Computed values

| crystal | system | method | remark | result |
|---|---|---|---|---|
| amorphous Ga-Zn oxide (Ga:Zn = 5:1) | Ga atom (bonded to 4 O and 1 H; to 4 O without the defect; 1.74 Å from the defect) at an O vacancy with two H 2.7 and 4.2 Å away (charge +2; as one H on metal and a hydroxyl; the missing O was bonded to 3 Ga; the metals nearest to the vacant site are Ga at 2.0 Å, Ga at 2.1 Å, Ga at 2.4 Å, Ga at 2.8 Å and Ga at 3.4 Å) | HSE06 on r²SCAN geometries | such values missed their lab check; a learned potential made the glass; the sign means little, as η is near 1 | C_Q (e²qQ/h) of ⁷¹Ga -18.5 MHz |
| non-crystalline In–Ga–Zn oxide with [In]:[Ga]:[Zn] = 3:2:1 | Ga atom (neighbours O at 1.83, 1.83 and 1.84 Å; H at 1.57 Å; nearest metal Ga at 2.96 Å; 1.57 Å from the defect) at interstitial H (charge -1; as H on metal; nearest metals Ga at 1.6 Å, Zn at 1.8 Å, Ga at 2.9 Å, Ga at 3.2 Å and In at 3.4 Å) | r2SCAN | such values missed their lab check; a learned potential made the glass; usually not the lowest form at this charge | C_Q (e²qQ/h) of ⁷¹Ga -12.0 MHz; quadrupole asymmetry parameter η 0.77 |
| non-crystalline In–Ga–Zn oxide with [In]:[Ga]:[Zn] = 1:4:1 | Ga atom (bonded to 4 O; 2.85 Å from the defect) at interstitial H (charge -1; as H on metal; nearest metals In at 1.9 Å, Ga at 1.9 Å, Zn at 2.6 Å, Ga at 2.8 Å and Zn at 3.1 Å) | r2SCAN | such values missed their lab check; a learned potential made the glass; usually not the lowest form at this charge; includes a lasting rearrangement of the glass | C_Q (e²qQ/h) of ⁷¹Ga -19.7 MHz; quadrupole asymmetry parameter η 0.82 |
| amorphous indium-gallium oxide (3:1 In:Ga) | Ga atom (bonded to 4 O; 2.90 Å from the defect) at an O vacancy holding one H (charge +1; as H on metal; the missing O was bonded to 4 In; nearest metals In at 2.2 Å, In at 2.4 Å, In at 2.6 Å, In at 2.7 Å and Ga at 2.9 Å) | HSE06 on r²SCAN geometries | such values missed their lab check; a learned potential made the glass | C_Q (e²qQ/h) of ⁷¹Ga 22.1 MHz |
| non-crystalline In–Ga–Zn oxide with [In]:[Ga]:[Zn] = 1:2:1 | Ga atom (bonded to 4 O at 1.82 to 1.93 Å) (the higher in coupling of 2 such), melt-quench model no. 7, without defects | LAK on r²SCAN geometries | such values missed their lab check; a learned potential made the glass | C_Q (e²qQ/h) of ⁷¹Ga 19.7 MHz |
| amorphous In-Ga oxide (In:Ga = 1:5) | Ga atom (bonded to 5 O; 3.63 Å from the defect) at interstitial H (charge +1; as a hydroxyl; nearest metals Ga at 2.4 Å, Ga at 2.6 Å, Ga at 2.7 Å, In at 2.8 Å and In at 2.9 Å) | LAK on r²SCAN geometries | such values missed their lab check; a learned potential made the glass | C_Q (e²qQ/h) of ⁷¹Ga 8.7 MHz |
| amorphous In-Ga oxide (In:Ga = 1:2) | Ga atom (bonded to 5 O; 2.79 Å from the defect) at an O vacancy with one H 2.7 Å away (charge -1; as H on metal; the missing O was bonded to 1 In and 2 Ga; the metals nearest to the vacant site are Ga at 0.8 Å, In at 2.3 Å, Ga at 2.8 Å, Ga at 3.2 Å and Ga at 3.5 Å) | r2SCAN | such values missed their lab check; a learned potential made the glass; metals trap two of the electrons, and in HSE06 such forms are almost never as stable as charge +1 | C_Q (e²qQ/h) of ⁷¹Ga 8.7 MHz; quadrupole asymmetry parameter η 0.75 |
| amorphous gallium-zinc oxide (2:1 Ga:Zn) | Ga atom (bonded to 4 O at 1.81 to 1.87 Å) (the 3rd highest in coupling of 3 such), melt-quench model no. 3, without defects | r²SCAN with semicore states | such values missed their lab check; a learned potential made the glass | C_Q (e²qQ/h) of ⁷¹Ga -15.8 MHz |
| amorphous InGaZnO4 of low density (5.53 g/cm³) | Ga atom (with a share of the trapped electrons; neighbours O at 1.87, 1.90 and 1.93 Å; nearest metal In at 2.72 Å; 1.76 Å from the defect) at an O vacancy (charge 0; the missing O was bonded to 2 In and 2 Ga; nearest metals Ga at 1.8 Å, In at 1.9 Å, Ga at 2.4 Å, In at 2.6 Å and Ga at 3.4 Å) | r2SCAN | such values missed their lab check; a learned potential made the glass | C_Q (e²qQ/h) of ⁷¹Ga -12.2 MHz; quadrupole asymmetry parameter η 0.72 |
| non-crystalline In–Ga–Zn oxide with [In]:[Ga]:[Zn] = 1:3:2 | Ga atom (bonded to 6 O; to 5 O without the defect; 2.40 Å from the defect) at interstitial H (charge -1; as a hydroxyl; nearest metals Ga at 2.4 Å, Zn at 2.5 Å, In at 2.6 Å, Zn at 2.8 Å and Zn at 2.8 Å) | LAK on r²SCAN geometries | such values missed their lab check; a learned potential made the glass; metals trap two of the electrons, and in HSE06 such forms are almost never as stable as charge +1 | C_Q (e²qQ/h) of ⁷¹Ga -13.0 MHz |
| amorphous In-Ga-Zn oxide (In:Ga:Zn = 2:3:1) | Ga atom (neighbours O at 1.89, 1.92, 1.96 and 2.01 Å; H at 1.67 Å; nearest metal In at 3.13 Å; 1.67 Å from the defect) at interstitial H (charge -1; as H on metal; nearest metals Ga at 1.7 Å, In at 1.9 Å, Ga at 2.8 Å, Ga at 3.0 Å and Ga at 3.0 Å) | LAK on r²SCAN geometries | such values missed their lab check; a learned potential made the glass; usually not the lowest form at this charge | C_Q (e²qQ/h) of ⁷¹Ga -21.7 MHz; quadrupole asymmetry parameter η 0.36 |
| amorphous gallium-zinc oxide (1:1 Ga:Zn) | Ga atom (with a share of the trapped electrons; neighbours O at 1.85, 1.86 and 2.13 Å; nearest metal Ga at 2.41 Å; 2.76 Å from the defect) at interstitial H (charge -1; as a hydroxyl; nearest metals Zn at 2.2 Å, Zn at 2.5 Å, Ga at 2.7 Å, Ga at 2.8 Å and Ga at 3.0 Å) | HSE06 on r²SCAN geometries | such values missed their lab check; a learned potential made the glass; metals trap two of the electrons | C_Q (e²qQ/h) of ⁷¹Ga 35.6 MHz; quadrupole asymmetry parameter η 0.71 |